Calculated properties

Calculations on Ni substituting for B (Ni_{B}) (4-fold site) in magnesium tetraboride in Pnma (1 in 32) with HSE06 hybrid DFT yield a calculated HOMO-LUMO energy gap ΔE_HL of 0.000 eV.
Calculations on Hg substituting for Zn (Hg_{Zn}) (site 2 of 3) in CsCdZn₃As₃ in Pmm2 (1 in 12) with DFT-LDA yield a calculated HOMO-LUMO energy gap ΔE_HL of 0.000 eV.
Calculations on Ag substituting for Mg (Ag_{Mg}) (site 3 of 3) in Mg₅Zn₃O₈ in P2/m (1 in 10) with HSE06 hybrid DFT yield a calculated HOMO-LUMO energy gap ΔE_HL of 1.503 eV, a total magnetic moment per cell of 1 Bohr magnetons and a max. atomic spin moment m_s of 0.500 Bohr magnetons.
Calculations on neutral antisite Al on the Sb sublattice (Al_{Sb}) in In₃AlP₃Sb in Pm (32-atom cell) with r2SCAN meta-GGA (remark: doubtful: the k-points may have missed a band edge, or a crossing of bands) yield a calculated HOMO-LUMO energy gap ΔE_HL of 0.184 eV.
Calculations on a neutral As vacancy (site 5 of 5) in Ga4Al3P2As5 in Cm (42-atom cell) with DD-r²SCANH yield a calculated HOMO-LUMO energy gap ΔE_HL of 0.898 eV, a total magnetic moment per cell of 1 Bohr magnetons and a max. atomic spin moment m_s of 0.187 Bohr magnetons.
Calculations on a neutral P vacancy in VPO4F in P-1 (28-atom cell) with HSE06 hybrid DFT yield a calculated HOMO-LUMO energy gap ΔE_HL of 1.480 eV, a total magnetic moment per cell of 1 Bohr magnetons and a max. atomic spin moment m_s of 0.461 Bohr magnetons.
Calculations on a neutral H monovacancy (V_{H}) (site 4 of 4) in H₄MnPO₅F in P1̄ (24-atom cell) with PBE0-1/3 yield a calculated HOMO-LUMO energy gap ΔE_HL of 4.017 eV, a total magnetic moment per cell of 9 Bohr magnetons and a max. atomic spin moment m_s of 4.646 Bohr magnetons.
Calculations on a neutral Ga monovacancy (V_{Ga}) (site 4 of 5) in In₂Ga₅Sb₇ in R3m (42-atom cell) with DFT-LDA (remark: doubtful: the moment doesn't fit the electron count, so bands are partly filled on this k-mesh) yield a calculated HOMO-LUMO energy gap ΔE_HL of 0.000 eV.
With mBEEF, we obtain for Au substituting for vanadium (Au_{V}) in tetragonal lanthanum vanadate in I4₁/amd (1 in 6) a calculated HOMO-LUMO energy gap ΔE_HL of 0.659 eV.
Calculations on Rb6In5GeAs6 in P-1 (middle pair) with DFT (PBEsol) yield a calculated HOMO-LUMO energy gap ΔE_HL of 0.000 eV.
Calculations on a neutral In monovacancy (V_{In}) in Ag₂In₂GeO₆ in C2/m (33-atom cell) with DSH (remark: doubtful: the k-mesh, or the interpolation on it, may be too coarse) yield a calculated HOMO-LUMO energy gap ΔE_HL of 0.498 eV.
Calculations on the neutral Cl self-interstitial (Clᵢ) in Ca₂NiTe₄O₁₀Cl₂ in P1̄ (38-atom cell) with M08-HX yield a calculated HOMO-LUMO energy gap ΔE_HL of 4.397 eV, a total magnetic moment per cell of 3 Bohr magnetons and a max. atomic spin moment m_s of 1.761 Bohr magnetons.